First-principles data

Ca3 K1 N12 (space group P6/mmm)
functional: r2SCAN
calculated bandgap energy: 0.00 eV